Simulation summary

Within r²SCAN, an extra B atom in amorphous Ti35Al15N50 (in one cell, at the most stable site, with nearby atoms N 1.52, Al 2.17, Ti 2.28, Ti 2.45, Ti 2.56, Ti 2.57, Ti 2.67 Å away) (remark: a most stable site has a host atom moved to another place, and a lower one may have been missed; a learned potential made the glass) is found to have a B net atomic charge (Bader partitioning) of -0.63 e, an approximate volume change per added B atom of 4.3 Å^3, a B-induced change in total cell magnetization of -0.57 μ_B and a max. host atom displacement (N moves most) of 1.92 Å.
A B atom (in BF2; bonded to 2 F, and to N of the surface) of reacted BF3 (split into BF2 (on Al and N) and F (on Al)) on bare AlN(10-10) (coverage 1.08 per nm²) was studied in r2SCAN on r2SCAN+rVV10 geometries (remark: other products may be lower), where its initial-state Bader charge of B (no core hole) equals 2.35 e.
The nitrogen self-interstitial paired with a boron dopant on a gallium site in wurtzite GaN (charge +3, atom: B with 3 N at 1.45 to 1.47 Å, part of the defect) was studied in r²SCAN, where its ground-state partial charge on boron from Bader analysis equals 2.21 e.
Within r²SCAN, a sulfur dopant on a carbon site paired with a boron dopant on a silicon site in 4H-SiC (4H polytype, charge +1, on the Si site with 4 C at 1.88 to 1.89 Å and the C site with 4 Si at 1.88 to 1.90 Å, atom: B with 3 C at 1.69 Å and 1 S at 2.07 Å, part of the defect) is found to have a ground-state partial charge on boron from Bader analysis of 1.74 e.